DFT results

We ran r2SCAN+rVV10 on the reaction SnCl4(g) → SnCl3* + Cl* (dissociative adsorption; the two halves go to neighbouring atoms of two dimers in one row) at whichever two nearby dimer atoms give the lowest path (bare Ge and bare Ge) on clean (001) surface of germanium with 2×1 periodicity (periodic surface cell, 2.56 nm²) and found that its length of the new Sn-Ge bond in the product is 2.67 Å and its length of the new Cl-Ge bond in the product is 2.21 Å.